{"compound": "wurtzite CdSe", "space_group": "P63mc", "system": "Ti on Cd's site", "method": "r2SCAN+rVV10 with HSE06 band edges", "free-to-bound emission linewidth at 300 K (electron capture in charge state +2) [eV]": 0.30}
{"compound": "Li4Ca(BO3)2", "space_group": "Pnnm", "system": "B vacancy", "method": "HSE06", "remark": "further charges may be stable", "double donor level (2+/+) above Ev [eV]": 0.35, "double donor level (2+/+) below Ec [eV]": 6.33, "donor level (+/0) above Ev [eV]": 2.56, "donor level (+/0) below Ec [eV]": 4.12, "acceptor level (0/−) above Ev [eV]": 2.73, "acceptor level (0/−) below Ec [eV]": 3.96}
{"compound": "SnTiCa2Si2O10", "space_group": "P-1", "system": "praseodymium at the calcium position", "method": "r2SCAN with HSE06 band edges", "remark": "further charges may be stable", "no-phonon line energy for hole trapping by the defect in charge state 0 [eV]": 3.81, "relaxation energy for hole capture in charge state 0 [eV]": 1.01, "average phonon energy ⟨ħω⟩ for hole trapping at a defect of charge 0 [meV]": 80, "HR factor S, lower limit (h⁺ capture, charge state 0)": 12.6, "classical NMP hole-capture barrier (initial charge state 0) [eV]": 1.94, "PL peak position for radiative hole capture by the 0 charge state [eV]": 2.80}
{"compound": "VLiCs2O4", "space_group": "Cmc2_1", "system": "(110) face, Cs termination above O and O", "method": "r²SCAN", "outward displacement of the outermost Cs atoms relative to the slab centre [Å]": 0.01}
{"compound": "zinc carbodiimide", "space_group": "I-42d", "system": "zinc diffusing interstitially, ion charge: 2, path: the easiest", "method": "HSE06 on a learned potential's paths", "diffusion energy barrier [eV]": 0.09}
{"compound": "SrBaGeS4", "space_group": "P2_1/m", "system": "sulfur vacancy, 4f position, fractional coordinates 0.5, 0.01, 0.25, optimal growth conditions for forming this defect", "method": "r2SCAN+rVV10 with HSE06 band edges", "remark": "further charges may be stable; By its imaginary polar vibration the perfect crystal would distort at 0 K, and these numbers are for the undistorted form", "ΔHf (EF = E_VBM + Eg/2) [eV]": 1.12}
{"compound": "C3H12Li2N6O7S", "space_group": "C2/c", "system": "(001) face, half a plane of H termination above half a plane of H, HON, H, N, Li, H2O, C3O3N2S, H2O, Li, N, H, HON and 2 H, from the bulk band edges", "method": "HSE06", "CBM depth below vacuum [eV]": -0.06}
{"compound": "MnAlF5", "space_group": "Cmcm", "system": "(110) surface, ending in 2 F over Al, from the bulk band edges", "method": "r2SCAN+U", "VBM depth below vacuum [eV]": 7.00}
{"compound": "InAgSeS", "space_group": "Cc", "system": "(110) face, Ag termination above Se, from the bulk band edges", "method": "HSE06", "CBM depth below vacuum [eV]": 4.64}
{"compound": "trisodium trithioarsenite", "space_group": "P2_13", "system": "arsenic vacancy, at the chemical potential limit most favorable to the defect", "method": "r2SCAN with HSE06 band edges", "remark": "further charges may be stable", "ΔHf (EF = E_VBM + Eg/2) [eV]": 1.21}
{"compound": "Cd2GeP4", "space_group": "Pnma", "system": "germanium vacancy", "method": "HSE06", "remark": "further charges may be stable", "transition level (2+/0) above Ev [eV]": 0.39, "transition level (2+/0) below Ec [eV]": 0.88}
{"compound": "Cu3SbS4", "space_group": "Pmn21", "system": "interstitial H, in the growth that favours it most", "method": "r2SCAN with HSE06 band edges", "remark": "further charges may be stable", "ΔHf (EF = E_VBM + Eg/2) [eV]": 1.35}
{"compound": "VIn3O6", "space_group": "R-3", "method": "r2SCAN+U", "total magnetic moment per atom [μB per atom]": 0.20}
{"compound": "GaTi3C", "space_group": "Cmcm", "system": "(010) face, 2 Ga termination above 2 Ti and, on the other side, 2 Ti termination above Ti", "method": "r²SCAN", "avg. surface energy γs [J/m2]": 2.27, "average isotropic surface stress (positive = tensile) [N/m]": 1.4}
{"compound": "orthorhombic perovskite praseodymium indate", "system": "indium vacancy, at the chemical potential limit most favorable to the defect", "method": "r2SCAN with HSE06 band edges", "remark": "further charges may be stable", "ΔHf (EF = E_VBM + Eg/2) [eV]": 2.65}
{"compound": "W2Zn2SrBa3O12", "space_group": "R3m", "system": "potassium at the barium position, position 3a, x/a = 0, y/b = 0, z/c = 0.25", "method": "HSE06", "remark": "further charges may be stable", "transition level (+/−) above Ev [eV]": 0.71, "transition level (+/−) below Ec [eV]": 3.77}
{"compound": "Ga7InO12", "space_group": "P-1", "system": "self-localized electron", "method": "r²SCAN", "remark": "no self-trapped carrier was found", "EST [eV]": 0.00}
{"compound": "wurtzite aluminium nitride", "space_group": "P6_3mc", "system": "complex formed by zirconium at the aluminum position and hydrogen at an interstitial site", "method": "HSE06", "remark": "shallow levels aren't counted", "highest stable charge state [e]": 2, "minimum stable charge [e]": -1}
{"compound": "yttrium hypocarbide electride", "space_group": "R-3m", "system": "single aluminum impurity atom", "method": "r2SCAN+rVV10", "remark": "it replaces Y; with a chemical potential of -0.33 eV for the replaced atom", "dissolution energy from the elemental solute [eV]": 0.45}
{"compound": "indium gallium zinc oxide", "space_group": "P2/m", "system": "complex formed by nitrogen at the oxygen position and hydrogen at an interstitial site, chemically ordered alloy", "method": "HSE06", "remark": "N_O–H_i(+5) may not be converged", "metastable transition level (5+/4+) above Ev [eV]": 0.89, "metastable transition level (5+/4+) below Ec [eV]": 2.10}
{"compound": "lithium calcium germanate", "space_group": "I-42m", "system": "lithium antisite on the calcium site, at the chemical potential limit most favorable to the defect", "method": "r2SCAN with HSE06 band edges", "remark": "further charges may be stable", "energy of formation for net charge +1 with the electron chemical potential at the VBM [eV]": 2.06, "energy of formation for net charge 0 with the electron chemical potential at the VBM [eV]": 2.04, "energy of formation for net charge -1 with the electron chemical potential at the VBM [eV]": 3.43}
{"compound": "TaSrF7", "space_group": "P2_1/m", "system": "self-localized electron", "method": "r²SCAN", "EST [eV]": 1.27, "energy level below the conduction band minimum [eV]": 2.66, "energy cost of the lattice distortion [eV]": 1.39, "migration barrier [eV]": 0.36}
{"compound": "Ga3Nb2Hf3", "space_group": "P6_3/mcm", "system": "(10-10) face, Ga termination above Nb", "method": "r²SCAN", "scalar surface stress ½ Tr f (positive if tensile) [N/m]": 3.6}
{"compound": "orthorhombic TiLa2O5", "system": "native titanium interstitial", "method": "HSE06", "transition level (4+/3+) above Ev [eV]": 2.88, "transition level (4+/3+) below Ec [eV]": 2.25, "triple donor level (3+/2+) above Ev [eV]": 3.30, "triple donor level (3+/2+) below Ec [eV]": 1.82, "double donor level (2+/+) above Ev [eV]": 4.08, "double donor level (2+/+) below Ec [eV]": 1.04}